Calculated properties

Compound, Space group, Theory, Result
Sr₄Mg, I4/mmm, r2SCAN, resistivity times mean free path along worst axis 33.4 ×10⁻¹⁶ Ω m²; spin polarisation of current 10 %
NaMg2In2Cl7, C2/m, r2SCAN+rVV10, electron effective mass 0.89 electron masses
Mg2Rh4Zn3, C2/m, r2SCAN, interband ε2 (0.5 eV) 65; interband ε2 (0.75 eV) 58; interband ε2 (1 eV) 41; interband ε2 (1.25 eV) 36; interband ε2 (1.5 eV) 30; interband ε2 (2 eV) 17
ScAl₂Ge₂, P3̄m1, r2SCAN, nearest neighbours (Al–Ge) 2.50 Å; nearest neighbours (Sc–Ge) 2.87 Å
KAcPtO₃, C2/m, r2SCAN, hole mass (along b) 0.93 m_e; hole mass (along c) 19 m_e
Pd₁₂Sn₃Si, P4/mmm, r2SCAN, states at Fermi level with spin-orbit coupling 0.27 per eV per atom
Hf6Rh7Ga16, Fm-3m, r2SCAN, computed band gap 0.00 eV
Fe₄Sb₃, C2/m, r2SCAN, "electrons per atom (filled shells, Fe 3d) 6.8; band centre from the Fermi level (filled shells, Fe 3d) -2.78 eV; electrons per atom (filled shells, Sb 5s) 1.7; band centre from the Fermi level (filled shells, Sb 5s) -9.86 eV; electrons per atom (filled shells, Sb 5p) 3.7; band centre from the Fermi level (filled shells, Sb 5p) -3.73 eV"